First-principles data

Bi2MgTe4 (space group R-3m, rhombohedral) was studied in r2SCAN+rVV10, where its electron density of states mass equals 0.64 m_e, its effective density of conduction states at 300 K equals 1.3e+19 per cm³, its distance to the next conduction band equals 0.59 eV, its hole mass equals 0.65 m_e, its hole density of states mass equals 0.72 m_e and its effective density of valence states at 300 K equals 1.5e+19 per cm³. K3NaCu2F9 (space group P-3m1, trigonal) was studied in r2SCAN, where its electron density of states mass equals 13 m_e, its effective density of conduction states at 300 K equals 1.2e+21 per cm³, its distance to the next conduction band of its spin equals 0.00 eV, its hole mass equals 19 m_e, its hole density of states mass equals 12 m_e and its effective density of valence states at 300 K equals 1.1e+21 per cm³. Within r2SCAN, Ca3Fe3N5 (space group P-1, triclinic) is found to have an electron density of states mass of 3.6 m_e, an effective density of conduction states at 300 K of 1.7e+20 per cm³, a distance to the next conduction band of its spin of 0.00 eV, a hole mass of 6.1 m_e, a hole density of states mass of 6.1 m_e and an effective density of valence states at 300 K of 3.8e+20 per cm³. Within r2SCAN, Ca6Pb2NH (space group Fm-3m) is found to have an electron density of states mass of 0.47 m_e, an effective density of conduction states at 300 K of 8e+18 per cm³, a distance to the next conduction band of 0.00 eV, a hole mass of 0.30 m_e, a hole density of states mass of 1.9 m_e and an effective density of valence states at 300 K of 6.7e+19 per cm³. Within r2SCAN, SrCaHfTiO6 (space group F-43m) is found to have an electron density of states mass of 2.4 m_e, an effective density of conduction states at 300 K of 9.1e+19 per cm³, a distance to the next conduction band of 0.00 eV, a hole mass of 1.9 m_e, a hole density of states mass of 5.5 m_e and an effective density of valence states at 300 K of 3.2e+20 per cm³. Within r2SCAN+rVV10, K3Bi5Cu2S10 (space group Pnnm, orthorhombic) is found to have an electron density of states mass of 2.1 m_e, an effective density of conduction states at 300 K of 7.6e+19 per cm³, a distance to the next conduction band of 0.00 eV, a hole mass of 1.3 m_e, a hole density of states mass of 6.1 m_e and an effective density of valence states at 300 K of 3.8e+20 per cm³. Within r2SCAN, Nd10S19 (space group P42/n, tetragonal) is found to have an electron density of states mass of 0.41 m_e, an effective density of conduction states at 300 K of 6.7e+18 per cm³, a distance to the next conduction band of 0.25 eV, a hole mass of 2.0 m_e, a hole density of states mass of 3.9 m_e and an effective density of valence states at 300 K of 1.9e+20 per cm³. Within r2SCAN, CaHf2TeO8 (space group Cmmm) is found to have an electron density of states mass of 1.2 m_e, an effective density of conduction states at 300 K of 3.3e+19 per cm³, a distance to the next conduction band of 2.13 eV, a hole mass of 2.4 m_e, a hole density of states mass of 2.3 m_e and an effective density of valence states at 300 K of 8.9e+19 per cm³.